Calculated properties

Task: estimate the r²SCAN+U result for As1 Ni3 O8 V1 [C2/m, #12].
Answer: current spin polarization P (maximized over direction) 0.00 %, maximal altermagnetic spin-splitting energy 0.00 eV and mean altermagnetic band splitting 0.000 eV

Q: What does r²SCAN+U+rVV10 give for V$_{2}$O$_{5}$ (divanadium pentoxide) [P2$_{1}$/m, #11]?
A: The D$_{calc}$ is 3.11 g cm⁻³ and the formation energy with respect to competing phases is 45 meV/atom.
As measured, V2O5 (Pmmn) has a density of 3.357 g/cm³.

Q: What does r²SCAN+rVV10 give for NbPTe3Se [P1]?
A: The D$_{calc}$ is 6.17 g cm⁻³, the formation energy with respect to competing phases is 62 meV/atom, the atomization energy per atom is 3.81 eV per atom and the DOS at the Fermi level is 0.26 per eV per atom.

Task: estimate the r²SCAN+rVV10 result for NbMoMn3P5 [Pmma].
Answer: calculated bandgap 0.0 eV

Q: What does r²SCAN+rVV10 give for Hf1 Se3 Ti1 [Pbcn, #60]?
A: The maximum magnetic moment on an individual atom is 0.95 μB, the saturation magnetisation μ_0M_s is 0.00 T, the absolute spin polarisation at the Fermi level is 0.00 % and the energy of the lowest non-ferromagnetic order relative to the ferromagnetic state is -25 meV per magnetic atom.

Task: estimate the r2SCAN meta-GGA result for Co1 Fe3 Sb4 [P-3m1, #164].
Answer: net magnetic moment μ 0.0 Bohr magnetons per atom

Task: estimate the HSE06 hybrid DFT result for Cu3 Fe1 Ga1 O9 Rh3 [P3m1, #156] (remark: the magnetic order is undecided).
Answer: maximum magnetic moment on an individual atom 3.67 μB, saturation magnetisation μ_0M_s 0.00 T and energy of the lowest non-ferromagnetic order relative to the ferromagnetic state -345 meV per magnetic atom

Task: estimate the r²SCAN+U result for MnBO3 [C2/c].
Answer: net magnetic moment μ 0.8 Bohr magnetons per atom

Task: estimate the r²SCAN+U+rVV10 result for O5 Sn1 V2 [Cmcm, #63].
Answer: volume 12 Å^3/atom

Q: What does r2SCAN meta-GGA give for Mn1 Ni4 [I4/m, #87]?
A: The D$_{calc}$ is 8.66 g cm⁻³, the formation energy with respect to competing phases is 54 meV/atom, the atomization energy per atom is 4.48 eV per atom and the DOS at the Fermi level is 0.73 per eV per atom.

Q: What does derived from VASP (r²SCAN) and from the RPA on formation and cohesion (on r²SCAN's orbitals) give for Cu2S [P43212]?
A: The formation energy difference (RPA − DFT) is -0.04 eV per atom.

Task: estimate the r2SCAN meta-GGA result for a (311)-oriented surface of C1 Hf3 Mn3 [Fd-3m, #227].
Answer: γ$_{surf}$ 2.3 J m-2

Task: estimate the r²SCAN+rVV10 result for Mn2HfSe4 [P4122].
Answer: net magnetic moment μ 0.0 Bohr magnetons per atom

Task: estimate the r²SCAN+rVV10 result for Sb1 Sc2 Te3 [P3m1, #156].
Answer: net magnetic moment μ 0.0 Bohr magnetons per atom

Q: What does r²SCAN+U give for Cu1 Fe1 O5 Sc2 [P-6m2, #187]?
A: The energy gain of the lowest magnetic state found (collinear or noncollinear) over the trial's own order is 16.3 meV per magnetic atom, the non-collinear energy gain ΔE at fixed cell and atomic positions is 21.5 meV per magnetic atom, the ∠(S$_{i}$, S$_{j}$) for the closest spins that are neither parallel nor antiparallel is 120 degrees, the noncollinear (NCL) energy gain ΔE vs. the lowest collinear (CL) state is 16.3 meV per magnetic atom, the energy gain of noncoplanar order over the lowest coplanar or collinear state is 0.0 meV per magnetic atom and the energy of the FM state above the lowest magnetic order (collinear or noncollinear) is 253 meV per magnetic atom.

Task: estimate the r²SCAN+U result for corundum-type chromium sesquioxide.
Answer: D$_{calc}$ 5.20 g cm⁻³ and formation energy with respect to competing phases -156 meV/atom
In the lab, it shows a density of 5.21 g/cm³ (specific gravity).

Q: What does r²SCAN+rVV10 give for F2 Ru1 S1 [Pc, #7] (remark: the magnetic order is undecided)?
A: The net magnetic moment μ is 0.1 Bohr magnetons per atom.

Q: What does r2SCAN meta-GGA give for Cr3 Ge2 Tb13 Te12 [P4mm, #99]?
A: The volume is 27 Å^3/atom.

Task: estimate the r²SCAN+U+rVV10 result for Br2 Fe3 O14 Sb7 [R3, #146].
Answer: G 12 GPa and Young's modulus 33 GPa

Task: estimate the r2SCAN meta-GGA result for Cu5GaO4 [P-3m1] (no spin).
Answer: enthalpy of formation -0.8 eV per atom

Task: estimate the r²SCAN+rVV10 result for Sn3SiO5 [C2].
Answer: enthalpy of formation -2.0 eV per atom

Q: What does r2SCAN meta-GGA give for C2 Cr5 Se1 [Cmmm, #65]?
A: The maximum magnetic moment on an individual atom is 3.01 μB, the saturation magnetisation μ_0M_s is 0.00 T, the absolute spin polarisation at the Fermi level is 0.00 % and the energy of the lowest non-ferromagnetic order relative to the ferromagnetic state is -244 meV per magnetic atom.

Q: What does r2SCAN meta-GGA give for AgScMoO5 [Cmce]?
A: The enthalpy of formation is -2.3 eV per atom.

Q: What does r²SCAN+DMFT at 600 K with a fixed double counting give for Al1 Ge1 Mn2 [I4/mmm, #139] (double counting: fixed, kelvin: 600)?
A: The magnetic-ion contribution to the states at the poorer edge of the DMFT gap (0 if there is no gap or a wide band sets it) is 0.00 %.